Simulation summary

crystal  space group  method  rigidity modulus [GPa]  Young modulus [GPa]  experimental value
TaO2F  P4/mbm  r2SCAN  56  147  -
Sm3IrIn5  P-62m  PBEsol  45  112  -
PdPt4SiSb  P4/mmm  r2SCAN  53  147  -
CaInN  P4/nmm  r2SCAN  50  123  -
SnO2  Pnma  r2SCAN  53  129  SnO2 (P42/mnm): Young's modulus 263 GPa (298 K); SnO2 (rutile, P42/mnm): shear modulus 101.8 GPa
Cu2MgSnTe4  I-4  r2SCAN  20  53  -
La5As4Se  Immm  r2SCAN+rVV10  44  110  -
HfTaGa6  P4/mmm  r2SCAN+rVV10  98  236  -
CuZn2AlTe4  I-42m  r2SCAN  26  68  -
Ba5Pt2Ga2O5  P4/mmm  r2SCAN  39  103  -
Mg2Hg8SeS9  P1  r2SCAN+rVV10  18  46  -
K2ZnTe2  Ibam  r2SCAN+rVV10  9  24  -
Ba2Zr2Al7Bi  P-3m1  PBEsol  31  75  -
BaSi2Se5  I-42d  r2SCAN  14  36  -
V6O13  C2/m  r2SCAN  74  197  -
NiAu2Tl3Bi3  P-62m  PBEsol  20  55  -
ZnNiP2S6  P21/c  r2SCAN+rVV10  31  77  -
KInSe  P63mc  r2SCAN+rVV10  11  28  -
KNaAg2Zn2Si2O8  P1  r2SCAN  30  82  -
BiAl3Te6  C2/m  r2SCAN+rVV10  15  38  -
LaHf2N4  Pnma  r2SCAN  91  235  -
C14 WBe2  P63/mmc  PBEsol  178  424  -
Ni5MnO6  P-3m1  r2SCAN+U  100  257  -
LaCeN3  Cmcm  r2SCAN  77  196  -